orthorhombic AlMg5Pt6 [Immm] was studied in r2SCAN+rVV10, where its computed band gap equals 0.00 eV. Within DFT (r2SCAN), MgO4Ti2 spinel [Fd-3m] is found to have an electronic density of states near the Fermi level (within about 0.4 eV) of 0.588 states/eV per atom. Within DFT (r2SCAN), tetragonal BaMnP2V [I-4m2] (remark: doubtful: the cells may be in different spin or electronic states, so their differences needn't come from the stated change) is found to have an average volume per atom of 20.6 Å³ per atom. Within DFT (LDA), tetragonal ordered Co2Ge0.5Si0.5 [P4/mmm] (remark: doubtful: it includes the strain energy of another functional's geometry) is found to have a formation energy per atom of -0.12 eV atom⁻¹. Within PET-OMat-S (machine-learned potential), orthorhombic Ag2PbS3 [Cmc21] is found to have a formation energy per atom of -0.10 eV atom⁻¹. tetragonal IrNi6Pt [P4/mmm] (at the lattice parameters of Rh6IrPt) was studied in DFT (PBEsol), where its electronic density of states near the Fermi level (within about 0.2 eV) equals 1.705 states/eV per atom, its DOS spin polarization near EF equals -59.95 % and its largest on-site spin moment equals 0.888 μ_B. Within TM, hexagonal BaCu2Pt3 [P6/mmm] is found to have a formation energy per atom of -0.42 eV atom⁻¹. tetragonal CoHf2In [P4/mmm] (↑↓↑↓ spin stacking of (001) planes) was studied in DFT (r2SCAN), where its computed band gap equals 0.00 eV. rhombohedral Cr3Fe2Se8 [R3m] was studied in LAK (remark: doubtful: it includes the strain energy of another functional's geometry), where its formation energy per atom equals -0.45 eV atom⁻¹. Within vdW-DF-C09, orthorhombic FeLaSi2 [Cmcm] (remark: doubtful: it includes the strain energy of another functional's geometry) is found to have a formation energy per atom of -0.68 eV atom⁻¹. PbGe3Si14C2 [Pm] (+2% biaxial strain in the (100) plane) was studied in PET-MAD-S 1.6 (machine-learned potential), where its average volume per atom equals 20.1 Å³ per atom. orthorhombic CSiSn3 [Ima2] was studied in MS0 (remark: doubtful), where its electronic density of states near the Fermi level (within about 0.2 eV) equals 0.294 states/eV per atom. Within DFT (r2SCAN), BaNi2Sb2 [I4/mmm] is found to have an electronic density of states near the Fermi level (within about 0.2 eV) of 0.577 states/eV per atom. Within DFT (PBEsol), hexagonal Mo2NbRu3 [P-6m2] is found to have an average volume per atom of 14.6 Å³ per atom. Within DFT (PBEsol), cubic GaLuO3 [Pm-3m] is found to have a computed min. direct gap of 3.774 eV. Within AM05, tetragonal AuCu2In2NiZr2 [P-4m2] (remark: doubtful: it includes the strain energy of another functional's geometry) is found to have a formation energy per atom of -0.36 eV atom⁻¹. rhombohedral Br6Li2Pd [R-3] was studied in BEEF-vdW (remark: doubtful), where its me* equals 1.93 m₀. tetragonal Bi2InZn2 [I4/mmm] was studied in hybrid DFT (HSE06), where its computed band gap equals 0.00 eV. Within DFT (LDA), monoclinic Ba2GeS3 [C2/c] (at the lattice parameters of Sr2GeS3) is found to have a computed min. direct gap of 1.391 eV. triclinic ordered Ga0.75Al0.25P0.5Sb0.25As0.25 [P1] (pressurized to 4 GPa) was studied in SCAN, where its computed min. direct gap equals 0.635 eV. monoclinic Cl2H8HgN4 [C2/m] (at the lattice parameters of ZnN4H8Cl2) was studied in DFT (PBEsol), where its absorption edge at α = 10 μm⁻¹ equals 4.614 eV, its optical reflectivity at a wavelength of 589 nm equals 11.92 %, its refractive index at 589 nm equals 2.055, its extinction coefficient k at 589 nm equals 0.000, its refractive index at 193 nm equals 1.940 and its extinction coefficient k at 193 nm equals 0.947. rhombohedral ordered Sn0.4Ge0.6 [R3m] was studied in PET-OMat-S (machine-learned potential), where its formation energy per atom equals 0.04 eV atom⁻¹. monoclinic ordered MgPbSTe0.5Se0.5 [Pm] was studied in SOGGA11-X, where its computed band gap equals 3.46 eV. Within CHGNet 0.3.0 (machine-learned potential), rhombohedral KO2Sm [R-3m] (+2.25% strain applied along the [11-20] axis) is found to have an average volume per atom of 17.7 Å³ per atom. hexagonal hafnium nitride (HfN) [P-62m] (-1.5% biaxial strain parallel to (0001)) was studied in SevenNet-l3i5 (machine-learned potential), where its ΔE vs. the undeformed cell equals 9.155 meV per atom and its average in-plane normal stress (+ tensile, − compressive) equals -7.741 GPa. monoclinic Ag2SbSe4Sn [P2/m] was studied in PET-MAD-S 1.6 (machine-learned potential), where its average volume per atom equals 23.6 Å³ per atom. tetragonal Br5CsSn2 [I4/mcm] (+3% strain applied along the [110] axis) was studied in PBEsol+D3, where its me* equals 0.40 m₀. tetragonal Mn3Si4 [I4/mmm] (↑↓↑↓ spin stacking of (100) planes) was studied in MS-B86bl, where its net magnetization equals 0.00 μB/atom. Within PET-OMAD-S+D3(BJ) (machine-learned potential), C7H3IN4 [P21] is found to have a lowest zone-center optical phonon frequency (negative if imaginary) of -54.89 cm⁻¹. Within SG4, rhombohedral ordered Cd0.5Zn0.5Se0.5Te0.5 [R3m] is found to have an average volume per atom of 28.0 Å³ per atom. Zr3FeCu [Fmmm] was studied in DFT (PBEsol), where its formation energy per atom equals -0.12 eV atom⁻¹. trigonal Al5InN5Sb [P3m1] was studied in hybrid DFT (HSE06), where its electronic density of states near the Fermi level (within about 0.4 eV) equals 0.070 states/eV per atom.